First-principles data

crystal  symmetry  case  method  remark  result  experiment
AuCu<sub>4</sub>  I4/mmm  -  GGA-PBEsol  -  formation energy from the elements 0.0 eV atom⁻¹  -
Ag<sub>2</sub>AlGaO<sub>4</sub>  P-6m2  superlattice with a 2 + 2 repeat  PET-OMAD-S+D3(BJ) (machine-learned potential)  -  bulk elastic modulus 166 GPa  -
S3 Se1 V1 W1  P3m1  +1% biaxial strain in the (0001) plane  HSE06+D3(BJ)  -  electronic DOS in a window of about ±0.2 eV centered on the Fermi energy 0.062 states/eV per atom; spin polarization P close to the Fermi level 59.08 %; largest on-site spin moment 1.097 Bohr magnetons; elastic strain energy 2.144 meV atom⁻¹; average of the two in-plane principal stresses (tension taken as positive) 2.143 GPa  -
Sr<sub>2</sub>TiSnO<sub>6</sub>  I4/m  -  HSE  -  computed VBM–CBM gap 4.8 eV  -
FeRh<sub>2</sub>In  P4/mmm  -1.5% [100] uniaxial strain  AM05  -  electronic DOS in a window of about ±0.2 eV centered on the Fermi energy 0.959 states/eV per atom; average v<sub>F</sub> 2.130 10⁵ m/s; spin polarization P close to the Fermi level -69.29 %; largest on-site spin moment 3.184 Bohr magnetons  -
ScZrSnC  P6<sub>3</sub>mc  -  r²SCAN  -  electronic DOS in a window of about ±0.2 eV centered on the Fermi energy 0.253 states/eV per atom  -
LaCoP  I4<sub>1</sub>md  -  PBEsol+DMFT  -  largest paramagnetic-state d-shell local moment at long times 0.356 Bohr magnetons; maximum instantaneous local moment of a d shell 1.456 Bohr magnetons; m*/m<sub>band</sub> 1.464  -
Nb<sub>4</sub>AsP<sub>3</sub>  C2  -  PET-OMAD-S (machine-learned potential)  -  S-wave velocity of the polycrystalline material 3.557 km s⁻¹; Debye temperature (elastic) 468.4 K  -
Ta<sub>3</sub>NbCo<sub>4</sub>Ge<sub>4</sub>  P-43m  -  r²SCAN  -  average volume per atom 15 Å³/atom  -
Fr<sub>2</sub>CsK<sub>3</sub>I<sub>6</sub>  C2/m  -  TASK  -  computed VBM–CBM gap 6.8 eV  -
Nb3Ti2Mo4  P-3m1  on the lattice of Nb3W2Mo4  GGA-PBEsol  -  electron-phonon resistivity at 300 K 30 micro-ohm cm  -
Cu<sub>3</sub>Ge  P4/mmm  at the lattice parameters of Pd<sub>3</sub>Ge  GGA-PBEsol  -  electronic DOS in a window of about ±0.4 eV centered on the Fermi energy 0.358 states/eV per atom  -
TaNb<sub>3</sub>As<sub>2</sub>P<sub>2</sub>  Cm  (001) biaxial strain, ε = -1.2%  GGA-PBEsol  -  elastic strain energy 4.256 meV atom⁻¹; average of the two in-plane principal stresses (tension taken as positive) -3.693 GPa  -
Na<sub>4</sub>AuHCl<sub>2</sub>  P2/m  -  LDA (VWN)  doubtful  harmonic mean of the directional hole effective masses 1.602 m0  -
NiAl  P3m1  -  r²SCAN  -  electron-phonon resistivity at 300 K 16 micro-ohm cm  NiAl (β, Pm-3m): resistivity 8.4 μΩ cm (298 K)
Al<sub>5</sub>B<sub>2</sub>P<sub>2</sub>N<sub>5</sub>  R3m  -  HSE  -  average volume per atom 11 Å³/atom  -
Zr<sub>2</sub>SnPtS<sub>8</sub>  P3m1  -  optB88-vdW  -  CBM effective mass 0.60 m0  -
CdAlSbTe  R3m  -  r²SCAN  -  static k value 11  -
Sr<sub>2</sub>CuO<sub>2</sub>F  R-3m  -  r²SCAN  -  lowest Γ-point phonon frequency excluding acoustic modes (imaginary reported as negative) 63.31 1/cm  -
Sn<sub>2</sub>CGe  P6<sub>3</sub>mc  (10-10) biaxial strain, ε = -3.6%  HSEsol  -  average volume per atom 20 Å³/atom  -
Ta2W5  R-3m  -  PET-OMAD-S (machine-learned potential)  -  formation energy from the elements -0.1 eV atom⁻¹  -
ZnTe  F-43m  -  DFT-LDA  -  computed VBM–CBM gap 1.3 eV  band gap 2.26 eV (298 K)
Na<sub>2</sub>Ca<sub>2</sub>AsP  P-4m2  -  GGA-PBEsol  -  average volume per atom 26 Å³/atom  -
Y3SbSe2  Immm  -  GGA-PBEsol  -  bulk elastic modulus 78 GPa  -
CdMg4O5  I-4m2  -  r2SCAN0  -  computed minimum direct band gap 4.430 eV  -
palmierite-type Ba<sub>3</sub>P<sub>2</sub>O<sub>8</sub>  -  -  GGA-PBEsol  -  computed VBM–CBM gap 5.3 eV  -
WRu  Pm-3m  at the lattice parameters of TiRu  HSE  -  computed VBM–CBM gap 0.0 eV  unstrained WRu (phase not stated): band gap 0 eV (a metal, no gap)
Mg3ZnO4  Cmmm  -  GGA-PBEsol  -  computed VBM–CBM gap 3.4 eV  -
Mo3S5Te  P31m  -  rVV10  -  single-crystal elastic constant C33 50.28 GPa; single-crystal elastic constant C44 12.67 GPa; Hill-averaged Poisson ratio 0.345  -
In<sub>2</sub>Ga<sub>4</sub>PSb<sub>5</sub>  P3m1  -  vdW-DF3-opt2  -  average volume per atom 30 Å³/atom  -
Zn5STe4  I-4m2  -  PET-OMAD-S (machine-learned potential)  -  average volume per atom 26 Å³/atom  -
epsilon-Cu3Sn  Pmmn  -1.2% biaxial strain in the (010) plane  r²SCAN  -  electronic DOS in a window of about ±0.2 eV centered on the Fermi energy 0.248 states/eV per atom; elastic strain energy 1.989 meV atom⁻¹; average of the two in-plane principal stresses (tension taken as positive) -1.929 GPa  -